Simulation summary

| Formula | Symmetry | Method | Remark | Formation energy from the elements [eV atom⁻¹] |
|---|---|---|---|---|
| Ti4AlGe | I422 | r2SCAN meta-GGA | - | -0.44 |
| Ca₂In₂I₃Cl₃ | Cm, #8 | DFT (PBEsol) | - | -1.56 |
| In₂ZnHfN₄ (indium zinc hafnium nitride) | Pm, #6 | DFT (PBEsol) | doubtful: two programs disagree under PBEsol | -0.44 |
| CaZn2SSe2 | I-4m2 | r2SCAN meta-GGA | - | -1.19 |